Calculated properties

[r²SCAN with half a core hole] amorphous In-Ga-Zn-O (In:Ga:Zn = 2:1:2), hydroxyl's O at interstitial H (charge +1) (remark: such values missed their lab check; a learned potential made the glass; some sites aren't minima in HSE06; some sites include a lasting rearrangement of the glass): standard deviation (1σ) of the O K-edge absorption centroid shift over 28 sites = 0.24 eV, averaged shift in the mean absorption energy of the O K edge relative to the same atom without the defect, 4 sites bonded to 2 In = 1.44 eV, 3-site average of the K-edge NEXAFS centroid shift for O bonded to 2 In and 1 Ga, with respect to the same atom in the defect-free cell = 1.59 eV, 6-site average of the K-edge NEXAFS centroid shift for O bonded to 2 In and 1 Zn, with respect to the same atom in the defect-free cell = 1.63 eV, 4-site average of the K-edge NEXAFS centroid shift for O bonded to 1 In and 1 Zn, with respect to the same atom in the defect-free cell = 1.37 eV, 4-site average of the K-edge NEXAFS centroid shift for O bonded to 1 In and 2 Zn, with respect to the same atom in the defect-free cell = 1.21 eV